DFT results

HSE06 hybrid DFT gives Co2AgAl in P3m1 (+2% uniaxial strain along [1-100]) a cell volume per atom of 14.5 Å³/atom.
r2SCAN meta-GGA predicts that BaLuO₂Cl in No. 99 (remark: without LO-TO splitting) has a highest phonon wavenumber at q = 0 (without LO–TO splitting) of 458 cm-1.
HSE06 hybrid DFT gives RhPt3Zn4 in P4/mmm (+3% shear strain between [100] and [001]) a calculated energy band gap of 0.00 eV.
MACE-MPA-0 (machine-learned potential) predicts that TiAg₃ in No. 194 (remark: without LO-TO splitting) has a highest phonon wavenumber at q = 0 (without LO–TO splitting) of 188 cm-1.
PBEsol+DMFT predicts that MgTiRhGa in No. 216 has a largest local d moment surviving at long times in the paramagnet of 0.000 Bohr magnetons and a max. d-shell μ_inst of 1.658 Bohr magnetons.
vdW-DF3-opt1 gives Cd₂SiS₄ in No. 121 a cell volume per atom of 24.0 Å³/atom.
SevenNet-0 (machine-learned potential) predicts that MgCu₂SiS₂Se₂ in No. 42 has a cell volume per atom of 20.6 Å³/atom.
Measurements on TiO2 (phase not stated) find a band gap of 3.03 eV (0 K, direct). DD-RSH-CAM gives pyrite-type TiO₂ in No. 205 a calculated energy band gap of 3.54 eV.
PET-MAD-S 1.6 (machine-learned potential) gives Cs₄H₃Br in No. 47 a cell volume per atom of 38.1 Å³/atom.
DFT (PBEsol) gives ScHfZr3 in Cm (+1.6% biaxial strain in the (001) plane) (remark: without LO-TO splitting) a highest phonon wavenumber at q = 0 (without LO–TO splitting) of 193 cm-1.
r2SCAN meta-GGA predicts that KRbRuO2Cl4 in I-4m2 has a highest zone-center phonon frequency of the computed cell of 910.9 cm-1.
PBEsol+D3(BJ) gives Ba₂Ca₄SeS₅ in No. 12 a calculated energy band gap of 2.03 eV.
WC gives L12 Ni₃Pd (remark: doubtful) a mean Fermi velocity ⟨v_F⟩ of 2.356 10⁵ m/s.
DFT (PBEsol) gives MoRh₂ in No. 194 a single-crystal elastic constant C33 of 475.2 GPa, a single-crystal elastic constant C44 of 47.72 GPa, a direction-averaged ω_p of 3.917 eV, a Drude plasma frequency for light polarized in the basal plane of 3.972 eV, a c-axis Drude plasma frequency of 3.804 eV and a product of resistivity and electron mean free path, averaged over directions of 10.70 10⁻¹⁶ Ω m².
r2SCAN meta-GGA gives SbPO4 in Cmcm an electron band mass of 0.95 m₀.
rev-vdW-DF2 predicts that Sn₂PtS₄Se₂ in No. 12 (+1% biaxial strain in the (100) plane) has a cell volume per atom of 23.1 Å³/atom.
r2SCAN meta-GGA gives Pd₂CuAl in No. 139 a frequency of the lowest Γ-point optical mode (negative values denote imaginary frequencies) of 119.4 cm-1.
HSE12s predicts that MgTiPtZn in No. 216 has an average DOS within approximately ±0.2 eV of the Fermi level of 0.395 states/eV per atom and a mean Fermi velocity ⟨v_F⟩ of 3.724 10⁵ m/s.
r2SCAN meta-GGA gives YHfPt4Al2 in P-6m2 an ab-plane electron-phonon resistivity at 300 K of 16.64 μΩ cm, a c-axis electron-phonon resistivity at 300 K of 53.41 μΩ cm, an electron-phonon coupling strength λ of 0.385 and a mean free path l_e of conduction electrons at 300 K of 7.601 nm.
r2SCAN meta-GGA gives antifluorite Sr₂Si (+0.8% biaxial strain in the (001) plane) an E_strain of 1.007 meV atom⁻¹ and an average in-plane normal stress (+ tensile, − compressive) of 0.612 GPa.
optPBE-vdW gives SrCaCd₂ in No. 225 a frequency of the lowest Γ-point optical mode (negative values denote imaginary frequencies) of 62.28 cm-1.
PET-MAD-S 1.6 (machine-learned potential) predicts that NaLiTa₂S₄ in No. 164 has a cell volume per atom of 16.7 Å³/atom.
rev-vdW-DF2 predicts that W₃IrPt₂ in No. 123 (on the lattice of Nb3IrPt2) has an average DOS within approximately ±0.2 eV of the Fermi level of 0.783 states/eV per atom.
DFT (PBEsol) predicts that Ge2BiSbSe5 in Cm (+1% uniaxial strain along [100]) has an E_strain of 0.491 meV atom⁻¹ and a uniaxial tensile stress (negative in compression) of 0.609 GPa.
DFT-LDA predicts that TaMoGe₂Si₂ in No. 38 has an average DOS within approximately ±0.2 eV of the Fermi level of 0.282 states/eV per atom.
rVV10 predicts that TiMo₃Se₂Te₆ in No. 156 (+1% uniaxial strain along [1-100]) has a frequency of the lowest Γ-point optical mode (negative values denote imaginary frequencies) of 13.18 cm-1.
DFT (PBEsol) predicts that GaBNP in No. 156 (-4.5% biaxial strain in the (10-10) plane, other dimensions held) has an E_strain of 75.63 meV atom⁻¹ and an average in-plane normal stress (+ tensile, − compressive) of -24.88 GPa.
HSE06 hybrid DFT predicts that NbIr₂ in No. 63 has an average DOS within approximately ±0.2 eV of the Fermi level of 0.491 states/eV per atom.
r2SCAN meta-GGA predicts that Zn₄O₃S in No. 121 (at 4 GPa) has a calculated energy band gap of 1.38 eV.
r2SCAN meta-GGA predicts that SrAgSi in No. 194 has a lattice parameter along the a axis of 4.334 Å, a cell length c of 9.317 Å, a density of 4.898 g/cc and a ⟨d_NN⟩ of 2.808 Å.
DFT (PBEsol) predicts that Co₄Rh in No. 87 has a cell volume per atom of 11.2 Å³/atom.
DFT (PBEsol) predicts that InGaZnO₄ in No. 160 (at 2.5 GPa) has a cell volume per atom of 11.5 Å³/atom.